{"compound": "WMoIrPt", "space_group": "Pmmm, no. 47", "method": "r2SCAN meta-GGA", "density of states within about 0.2 eV of the Fermi level [states/eV per atom]": 0.546, "mean Fermi velocity [10⁵ m/s]": 5.204, "Drude plasma energy (mean over directions) [eV]": 6.214, "resistivity times mean free path, ρλ (mean over directions) [10⁻¹⁶ Ω m²]": 9.562}
{"compound": "Y2GaSi2", "space_group": "Immm, no. 71", "method": "GGA-PBEsol", "longitudinal speed of sound in a polycrystal [km/s]": 5.646, "transverse speed of sound in a polycrystal [km/s]": 3.276, "elastic Debye temperature [K]": 399.9}
{"compound": "Sr2SnO4", "space_group": "Cmce, no. 64", "method": "SG4", "mean electronic relative permittivity": 3.966, "long-wavelength refractive index (mean over directions)": 1.992}
{"compound": "HgMg3S2Te2", "space_group": "P3m1, no. 156", "method": "SevenNet-l3i5 (machine-learned potential)", "bulk modulus [GPa]": 40}